First-principles data

DFT (PBE) predicts that monoclinic As<sub>12</sub>Cr<sub>2</sub>Nb [C2/c] has a lattice constant a of 17.51 Å, a lattice constant b of 6.289 Å, a lattice constant c of 11.51 Å and a β of the conventional cell of 115.3 °.